formula, symmetry, system, method, remark, result
4H-SiC, P63mc, "substitutional B impurity at the C site adjacent to a substitutional Mg impurity at the Si site, 4H polytype, charge 0, spin 1/2, on the hexagonal site of Si and the quasi-cubic site of C, about C1 symmetry, nucleus: C with 3 Si at 1.86 Å and 1 Mg at 2.15 Å, with the most spin", DD-PBE0 on HSE06 geometries, this charge is never the stable one, ¹³C Fermi contact term a 32.8 MHz; axial component b of the carbon-13 hyperfine tensor (A∥ = a + 2b) 40.4 MHz; N↑ − N↓ in the atom's Voronoi cell 0.419 electrons
C, Fd-3m, "Ge on C's site next to interstitial C, charge +1, spin 1/2, about C1 symmetry, nucleus: C with 3 C at 1.30 to 1.44 Å, part of the defect and with the most spin", r2SCAN on HSE06 geometries, in a test radical the isotropic part was over 25% off the all-electron value, ¹³C Fermi contact term a 141 MHz; axial component b of the carbon-13 hyperfine tensor (A∥ = a + 2b) 61.4 MHz